Simulation summary

## (110)-oriented SrMg3Cu surface (space group P21/m), d_slab = 8.1 Å
PBEsol results
E_surf: 0.7 J/m²

## (110)-oriented Pt5NiCu4 surface (space group P4/mmm), d_slab = 7.7 Å
HSE06 results
remark: doubtful: it includes the strain energy of another functional's geometry
E_surf: 1.7 J/m²

## Pt4B (space group R-3m), (0001) surface, 21.0 Å film
PBEsol results
E_surf: 1.5 J/m²

## (010)-oriented IrPTe surface (space group Pca21), d_slab = 12.1 Å
LDA results
remark: doubtful: it includes the strain energy of another functional's geometry
E_surf: 1.1 J/m²

## (010)-oriented KNa2P surface (space group Pmmn), d_slab = 12.8 Å
r2SCAN results
E_surf: 0.3 J/m²

## (11-20)-oriented LaAu2ZnGa2 surface (space group P-3m1), d_slab = 8.7 Å
PBEsol results
E_surf: 1.1 J/m²

## VPd2NiGe2 (space group P21/m), (100) surface, 12.4 Å film
r2SCAN results
E_surf: 1.0 J/m²

## (010)-oriented Ag6ZnGa5 surface (space group C2/m), d_slab = 8.7 Å
PET-OMAD-S (machine-learned potential) results
E_surf: 0.9 J/m²

## (001)-oriented Sc6FeZn5 surface (space group Immm), d_slab = 13.7 Å
HSE06 results
remark: doubtful: it includes the strain energy of another functional's geometry
E_surf: 1.4 J/m²

## (110)-oriented Nb4Ru5Zn surface (space group P4/mmm), d_slab = 4.4 Å
r²SCAN+D3(BJ)-ATM results
E_surf: 2.3 J/m²

## Sr4O3F2 (space group C2/m), (001) surface, 15.3 Å film
LDA results
remark: doubtful: it includes the strain energy of another functional's geometry
E_surf: 0.4 J/m²

## SrPbSe2 (space group P4/mmm), (110) surface, 15.4 Å film
PBEsol results
remark: doubtful
E_surf: 0.2 J/m²